When plutonium chloride (PuCl<sub>3</sub>) (space group P6<sub>3</sub>/m) is calculated with r2SCAN, the C<sub>11</sub> is 55.8 GPa, the C<sub>12</sub> is 21.5 GPa, the C<sub>13</sub> is 33.8 GPa, the C<sub>33</sub> is 74.1 GPa and the C<sub>44</sub> is 28.5 GPa.
When calcium manganese cobalt arsenide (CaMnCoAs<sub>2</sub>) (space group Cm) is calculated with r2SCAN, the average partial charge on calcium by Bader partitioning is 1.43 e, the average partial charge on manganese by Bader partitioning is 0.79 e, the average partial charge on cobalt by Bader partitioning is 0.23 e and the average partial charge on arsenic by Bader partitioning is -1.23 e.
When SrRhCu intermetallic (space group Imma) is calculated with r2SCAN, the unscreened intraband plasma energy is 3.19 eV, the smallest principal Drude plasma energy ħω_p is 2.71 eV, the lowest plasmon frequency is 21.22 eV, the Q<sub>LSP</sub> (−ε′/ε″) at 633 nm is 0.16, the fraction of incident sunlight absorbed by an opaque specimen is 42 % and the fraction of daylight transmitted by a 10-nm-thick film is 25 %.
When titanium manganese platinum antimonide (Ti<sub>2</sub>MnPtSb<sub>2</sub>) (space group R3m) is calculated with r2SCAN, the ε<sub>2</sub>^inter(3 eV) is 16 and the ε<sub>2</sub>^inter(5 eV) is 10.